Hf7SiO16 (space group P1), interstitial Al | r2SCAN, against HSE06's band edges | defect's deepest level, from the nearer band edge: 1.44 eV
Cu3VS4 (space group P-43m, #215), ion: Cu, by: vacancy, directions: 1 | HSE06 (on a learned potential's structures, which DFT didn't relax again where its forces were small, with any size correction from that potential's own relaxations, and in HSE06's lattice) | migration barrier for Cu by vacancies along the easiest path, by HSE06: 0.94 eV
ScZr2Ni (010) (space group Cmcm, #63), treated as non-magnetic | r2SCAN | work function: 3.94 eV
InAl2N3 (space group Cmc21, #36) | HSEsol | volume: 11.6 Å³/atom
NaYOsH6 (space group F-43m, #216), substitutional calcium impurity at the sodium site | a hydrogen-like model (on r2SCAN's band mass) (remark: a hydrogen-like estimate) | defect's deepest level by HSE06, from the nearer band edge: 0.07 eV | dopant donor level below the conduction-band bottom, by HSE06: 0.07 eV
YNi6Si4 (space group P-6m2), (30-31) surface, no spin | r2SCAN | surface energy: 1.87 J/m2
Mg9Ge5 (space group P63/m, #176) | r2SCAN | formation energy: -0.27 eV/atom
hexagonal La2O2S | r2SCAN | depth of the self-trapped hole's level: 0.68 eV | hole self-trapping energy: 0.127 eV
Y2Ge (space group P-62m), (10-10) surface | r2SCAN | surface energy: 0.96 J/m2
Li3LaPt2 (001) (space group C2/m, #12) | r2SCAN | surface energy: 0.56 J/m2
Ru3Os (0001) (space group P63/mmc, #194) | RPBE | adsorption energy of CO by RPBE: -1.895 eV
TbMnO4 (space group I41/amd, #141) | r2SCAN+U | volume: 13.2 Å³/atom